Calculated properties

Crystal; Symmetry; System; Theory; Computed smallest direct gap [eV]
AgSnGaF6; P312; at 15 GPa; HSE06; 3.574
rhombohedral In2Ga2S3Se; R3m, rhombohedral; under biaxial strain of +1% in the (0001) plane; r²SCAN+D3(BJ); 1.082